Simulation summary

Calculations on chalcopyrite AgAlS2 [I-42d] (+2.4% biaxial strain in the (001) plane) with r2SCAN yield a minimum optical phonon frequency ω_min at the Γ point (imaginary modes negative) of 36.77 1/cm, a Tr(κ_L)/3 at 300 K of 1.086 W/m·K, a κ_L perpendicular to c at 300 K of 1.135 W/m·K, a c-axis component of the lattice thermal conductivity tensor at 300 K of 0.987 W/m·K and a mean κ_lat of the monoisotopic crystal at T = 300 K of 1.090 W/m·K.